Compound	Case	Functional	Remark	Result
niobium–mercury neutral-atom pair in isolation	zero of energy at infinitely separated atoms, lowest electronic state obtained	scalar-relativistic MP2	not checked against measurements	interaction energy (2.4 Å apart) 0.222 eV; interaction energy (2.6 Å apart) -0.253 eV; interaction energy (2.8 Å apart) -0.397 eV
an isolated pair of neutral B and Zr atoms	lowest electronic state found, relative to the separate atoms	scalar-relativistic MP2	not checked against measurements	interaction energy (0.125 Å apart) 9354.6 eV; interaction energy (0.15 Å apart) 6751.9 eV; interaction energy (0.2 Å apart) 3929.3 eV; interaction energy (0.25 Å apart) 2550.8 eV; interaction energy (0.3 Å apart) 1737.9 eV; interaction energy (0.35 Å apart) 1201.3 eV
an isolated pair of neutral K and V atoms	lowest electronic state found, relative to the separate atoms	scalar-relativistic MP2	not checked against measurements	interaction energy (1.2 Å apart) 34.83 eV; interaction energy (1.3 Å apart) 23.39 eV; interaction energy (1.4 Å apart) 16.09 eV; interaction energy (1.5 Å apart) 10.88 eV; interaction energy (1.6 Å apart) 7.349 eV; interaction energy (1.8 Å apart) 3.679 eV
magnesium–antimony neutral-atom pair in isolation	zero of energy at infinitely separated atoms, lowest electronic state obtained	scalar-relativistic PBE0	not checked against measurements	interaction energy (0.2 Å apart) 10858.6 eV; interaction energy (0.25 Å apart) 6689.8 eV; interaction energy (0.3 Å apart) 4443.6 eV; interaction energy (0.35 Å apart) 3100.5 eV; interaction energy (0.45 Å apart) 1584.3 eV; interaction energy (0.5 Å apart) 1167.7 eV